| Formula | Space group | System | Functional | Result |
|---|---|---|---|---|
| La3NOS2 | C2/m | +0.75% shear strain between [100] and [010] | PBEsol | ε<sub>s</sub> 18.2 |
| Zn<sub>2</sub>SrAs<sub>2</sub> | P-3m1 | - | PBEsol | average volume per atom 21.9 Å3/atom |